r2SCAN+rVV10 gives the (101̄7) face of yttrium iodide [R3̄, No. 148] a surface energy per unit area of 0.20 J/m2.

r2SCAN+U gives the (101) surface of Ruddlesden-Popper Sr3Fe2O6 [I4/mmm] a surface energy per unit area of 0.91 J/m2.

r2SCAN meta-GGA predicts that the (101) face of Al₈Mn₄Y [I4/mmm, No. 139] has a surface energy per unit area of 1.64 J/m2.

r2SCAN meta-GGA predicts that the (101) surface of D022 TaAl3 [I4/mmm] has a surface energy per unit area of 2.04 J/m2.

r2SCAN meta-GGA predicts that the (112̄1) face of AlFeS₇Sm₃ [P6₃, No. 173] (remark: may be polar) has a surface energy per unit area of 0.75 J/m2.

r2SCAN meta-GGA gives the (110) face of CoScTe [F4̄3m, No. 216] (non-spin-polarized) a surface energy per unit area of 1.26 J/m2.

r2SCAN meta-GGA predicts that the (010) face of Co₃Mn₅ [Cmmm, No. 65] has a surface energy per unit area of 2.21 J/m2.

r2SCAN meta-GGA predicts that the (100) surface of CoBe [Pm-3m] has a surface energy per unit area of 2.35 J/m2.